1. orthorhombic YTaC2 in Pnma, No. 62: r²SCAN unscreened plasma energy of the conduction electrons 2.86 eV, smallest principal value of unscreened ħω_p 2.35 eV, lowest bulk plasmon energy 17.34 eV, solar absorptivity of the opaque material 55 %, visible light transmittance of a 10 nm film 30 %, spectral width of the indefinite-permittivity range 0.00 eV
2. rhombohedral RbPuF6 in R-3, No. 148: r²SCAN electron DOS mass m_de 37 m_e, conduction-band effective DOS at room temperature 5.6e+21 cm⁻³, ΔE to next CB (same spin) 0.63 eV, absolute energy difference between the majority- and minority-spin conduction band edges 0.33 eV, density of states effective mass of holes 33 m_e, valence band effective density of states N_v at room temperature 4.8e+21 cm⁻³